| Compound | Space group | Case | Functional | Remark | Result |
|---|---|---|---|---|---|
| F⁻ + CF₂CFCF₂⁺ ion-pair channel of gas-phase C₃F₆ under electron impact | - | parent molecule: hexafluoropropene | B2GP-PLYP-D3(BJ)//ωB97X-D3(BJ) | not checked against measurements | thermochemical threshold energy at 0 K 9.38 eV |
| interstitial molecular O₂ in amorphous indium zinc oxide (In:Zn = 1:1) | - | at a site beside a void where it rests at charge 0 as a triplet O2 molecule, with O bonded to no metal, and O bonded to no metal | HISS | a learned potential made the glass; not checked against measurements, and a related check on crystals missed; one site in one model | effective correlation energy U 0.58 eV |
| the gas-phase dissociative ionization e⁻ + Si(SiH3)Cl3 → SiCl3⁺ + SiH3 + 2 e⁻ | - | - | r2SCAN-D4//ωB97X-D3(BJ) | not checked against measurements | thermochemical threshold energy at 0 K 11.01 eV |
| monoclinic HfO₂, space group P21/c, with Ba on 3.12% and Nb on 6.25% of cation sites | - | stress-free, one quasi-random Hf29Nb2BaO64 cell | PBEsol | - | mean static permittivity (at fixed strain) 20.0; lowest principal static permittivity (at fixed strain) 15.9; middle principal static permittivity (at fixed strain) 21.1; highest principal static permittivity (at fixed strain) 23.0 |
| SiCl2 adsorbed on Ni-terminated δ-Ni2Si(100) (axes b < a < c) | - | - | RPBE//rev-vdW-DF2 | the same calculation in rev-vdW-DF2 missed its lab check | adsorption energy (negative if bound) -1.88 eV; formation energy (against HCl(g), SiH4(g) and H2(g)) -1.96 eV |
| SiH3SiH2SiH2 adsorbed on Si-terminated C54-TiSi2(111) precovered with 8.8 Si per nm² | - | 1.36 nm² cell | optB88-vdW//rev-vdW-DF2 | the same calculation in rev-vdW-DF2 missed its lab check on clean surfaces | formation energy (against SiH4(g) and H2(g)) -0.76 eV; change in adsorption energy from the clean surface (positive if weaker) -0.16 eV |
| adsorbate-free Cu(111) surface | - | ordered monolayer of the phosphonic acid C6H2F5O3P (R-PO(OH)2 → RPO3H* + ½ H2, R = pentafluorophenyl), 3.04 molecules per nm², 1 per cell | rev-vdW-DF2 | not checked against measurements | reaction energy per molecule (from the uncoated surface and the gas, negative if favourable) -1.60 eV; reaction energy per area (from the uncoated surface and the gas, negative if favourable) -4.9 eV/nm²; work function of the uncoated surface 5.06 eV |
| the reaction 57/4 Mo3Si(s) + MoH2Cp2(g) → 19/4 Mo5Si3(s) + 10 Mo2C(s) + 6 H2(g) | - | - | RPBE//rev-vdW-DF2 | this method missed its lab check, putting depositions too far uphill | electronic reaction energy -1.16 eV; reaction free energy with each gas at 1 bar (200 °C) -5.41 eV; reaction free energy with each gas at 1 bar (300 °C) -6.03 eV; reaction free energy with each gas at 1 bar (400 °C) -6.66 eV |
| gas-phase dissociative electron attachment e⁻ + PH2Ph → PH2⁻ + Ph | - | - | B2GP-PLYP-D3(BJ)//ωB97X-D3(BJ) | not checked against measurements | thermochemical threshold energy at 0 K 2.39 eV |
| amorphous Ga-Zn oxide (Ga:Zn = 1:5) | - | O atom (bonded to 1 Ga and 3 Zn; 2.87 Å from the defect) at interstitial H (charge -1; as a hydroxyl; nearest metals Zn at 2.4 Å, Zn at 2.4 Å, Zn at 2.6 Å, Zn at 2.6 Å and Zn at 2.7 Å) | r2SCAN | such values missed their lab check; a learned potential made the glass; metals trap two of the electrons, and in HSE06 such forms are almost never as stable as charge +1; includes a lasting rearrangement of the glass | quadrupole coupling C_Q of ¹⁷O -1.73 MHz; field-gradient asymmetry η 0.74 |
| anatase TiO2 with 1 La for Ti and 1 Ta for Ti in 16 formula units | - | lowest arrangement found, stress-free, space group C2 | r2SCAN+rVV10 | not checked against measurements | mean bond length of Ti 1.933 Å; effective coordination number of Ti 5.6; mean bond length of Ta 1.981 Å; effective coordination number of Ta 5.8; mean bond length of La 2.341 Å; effective coordination number of La 6 |
| amorphous phase of InGaZnO₄ (270 K/ps quench) | - | Zn atom (bonded to 4 O at 1.94 to 2.00 Å), defect-free, quenched sample 4 | LAK on r2SCAN geometries | such values missed their lab check; a learned potential made the glass | quadrupole coupling C_Q of ⁶⁷Zn -12.4 MHz |
| an O vacancy with added 2 H near the interface of amorphous Al2O3 on amorphous InGaZn4O7 | - | 0.4 Å into the amorphous Al2O3 from interface 2 | HISS | one site in one model; a metastable level in HSE06; includes a wider rearrangement of the stack; the same calculation in HSE06 missed its lab check | transition level above valence band of amorphous InGaZn4O7 (+1/0) 2.01 eV |
| perovskite SrTiO3 with 4 Ba for Sr in 8 formula units | - | one quasi-random cell, (001) film at -2% biaxial strain, space group P42mc | HSE06 on r2SCAN+rVV10 geometries | not checked against measurements; for one orientation of the dopants | computed band gap 3.43 eV |
| parallel heterobilayer of PtSe₂ on GaSe with AbbA CaB stacking | - | sites lettered from the bottom, anions in capitals, strained to a common lattice | rev-vdW-DF2 with spin-orbit coupling | not checked against measurements | valence band maximum relative to the vacuum above (at 0.25 of the way from Γ to K) -5.545 eV; share of the valence band maximum on layer 1 from the bottom 35 %; share of the valence band maximum on layer 2 from the bottom 65 %; conduction band minimum relative to the vacuum above (at 0.48 of the way from Γ to M) -4.548 eV; share of the conduction band minimum on layer 1 from the bottom 6 %; share of the conduction band minimum on layer 2 from the bottom 94 % |
| Al5Mo | R-3c | Al vacancy, the 18e Al site | PBEsol + dilute-defect thermodynamics | not checked against measurements | effective formation energy at low temperature (stoichiometric crystal) 0.93 eV |
| Cu2O(100) with 5.6 bridging OH per nm² (a model of copper's native oxide) | - | reaction MoCl5 → MoCl4* + Cl*, 1.43 nm² cell | optB88-vdW//r2SCAN+rVV10 | r2SCAN+rVV10 missed its lab check on barriers; a lower path may exist; a spin crossing wasn't calculated | transition-state energy (relative to the separated reactants) -1.65 eV |
| O-deficient, N-doped monoclinic HfO₂ (P21/c), 3.12% of anion sites holding N and 1.56% of O sites empty for charge neutrality | - | clamped to the polar phase's (111) plane at 0% biaxial strain, in its own lowest orientation, Hf32O61N2 cell | r2SCAN | not checked against measurements; the monoclinic phase is strongly distorted | mean static permittivity (at fixed strain) 25.0; static permittivity normal to the film (at fixed strain, with its long axis at about 55° to the film's normal, its twofold axis at about 55° to the film's normal and the normal within its acute angle) 22.1; mean optical permittivity 4.61; lowest principal static permittivity (at fixed strain) 15.9; middle principal static permittivity (at fixed strain) 23.9; highest principal static permittivity (at fixed strain) 35.2 |
| silicon (100) surface in the 2×1 reconstruction with one hydrogen atom bonded to each dimer atom | - | Hf atom (in Br3Hf; bonded to 3 Br, and to Si of the surface) of the adsorbed product of the step Si-H* + HfBr4 → Si-HfBr3* + HBr, coverage 0.85 per nm² | PBEsol ΔSCF on r2SCAN+rVV10 geometries | its lab check passed, but had no case like this; its calibration, in a metal, may not carry over; the product may have lower forms; less sure, as electrons probably drifted into a level that the hole pulls down; less sure for a transition metal in a compound | core-level Hf 4f7/2 binding energy (from the vacuum level of the adsorbate-free surface, calibrated to one measured line) 21.22 eV |
| Ni(acac)2 adsorbed on Ni/Si-terminated NiSi(111) precovered with 1.3 acac per nm² | - | 1.54 nm² cell, acac: acetylacetonate | rev-vdW-DF2 | this method missed its lab check on clean surfaces; it binds differently on the clean surface | change in adsorption energy from the clean surface (positive if weaker) 0.70 eV |
| Si(001)-(2×1)-H surface, one C atom located just below the surface reaction site | - | reaction SiCl2(g) + H* → SiHCl2* (insertion in a surface bond) at a surface Si atom, 2.36 nm² cell | rev-vdW-DF2//r2SCAN+rVV10 | not checked against measurements | adsorption energy before reaction (negative if bound) -0.47 eV; reaction energy (from the separated reactants to the product) -1.64 eV |
| zinc blende GaN with Zn on 8.33% of the cation sites and Si on 8.33% of the cation sites | - | stress-free, one quasi-random Ga40Zn4Si4N48 cell | r2SCAN+rVV10 | not checked against measurements | lattice constant a 4.468 Å |
| N(CH₃)₂* ⟶ CH₃NCH₂* + H* dissociation on the mixed Ru/Si-terminated (110) facet of RuSi (CsCl type) | - | - | harmonic transition-state theory on RPBE//rev-vdW-DF2 | - | log10 of the forward rate constant in s⁻¹ (200 °C) 4.4; log10 of the forward rate constant in s⁻¹ (300 °C) 5.8; log10 of the forward rate constant in s⁻¹ (400 °C) 6.9; log10 of the backward rate constant in s⁻¹ (300 °C, per site at unit coverages) 7.6 |
| reaction Rh(acac)(CO)2* → Rh(acac)(CO)* + CO* on Rh(111) | - | acac: acetylacetonate | rev-vdW-DF2 | this method missed its lab check | activation barrier from the adsorbed reactant 0.24 eV; energy of the transition state relative to the gas-phase reactant -3.03 eV |